{"compound": "amorphous oxide of Ga and Zn in the atomic ratio 5:1", "system": "Ga atom (bonded to 4 O; 3.20 Å from the defect) at interstitial H (charge -1; as a hydroxyl; nearest metals Ga at 2.4 Å, Ga at 2.5 Å, Ga at 2.6 Å, Ga at 3.1 Å and Ga at 3.2 Å)", "method": "HSE06 on r²SCAN geometries", "remark": "such values missed their lab check; a learned potential made the glass; metals trap two of the electrons; includes a lasting rearrangement of the glass", "C_Q(⁷¹Ga) [MHz]": -23.8}
{"compound": "amorphous oxide of Ga and Zn in the atomic ratio 2:1", "system": "Ga atom (bonded to 4 O; to 5 O without the defect; 2.37 Å from the defect) at interstitial H (charge +1; as a hydroxyl; nearest metals Ga at 2.3 Å, Ga at 2.4 Å, Ga at 2.6 Å, Zn at 2.6 Å and Zn at 3.0 Å)", "method": "r²SCAN", "remark": "such values missed their lab check; a learned potential made the glass", "C_Q(⁷¹Ga) [MHz]": 13.7, "quadrupole asymmetry parameter η": 0.56}
{"compound": "Ga2O3 in the amorphous phase", "system": "Ga atom (bonded to 6 O; 3.92 Å from the defect) at interstitial H (charge -1; as a hydroxyl; nearest metals Ga at 2.4 Å, Ga at 2.5 Å, Ga at 2.6 Å, Ga at 2.6 Å and Ga at 2.9 Å)", "method": "HSE06 on r²SCAN geometries", "remark": "such values missed their lab check; a learned potential made the glass; metals trap two of the electrons; includes a lasting rearrangement of the glass", "C_Q(⁷¹Ga) [MHz]": -26.1}
{"compound": "amorphous In-Ga-Zn oxide (In:Ga:Zn = 1:4:1)", "system": "Ga atom (bonded to 5 O at 1.85 to 2.11 Å), defect-free, quenched sample 5", "method": "HSE06 on r²SCAN geometries", "remark": "such values missed their lab check; a learned potential made the glass", "C_Q(⁷¹Ga) [MHz]": 14.1}
{"compound": "amorphous oxide of In and Ga in the atomic ratio 1:2", "system": "Ga atom (bonded to 5 O at 1.85 to 2.04 Å), pristine, quenched model 6", "method": "HSE06 on r²SCAN geometries", "remark": "such values missed their lab check; a learned potential made the glass", "C_Q(⁷¹Ga) [MHz]": 13.1}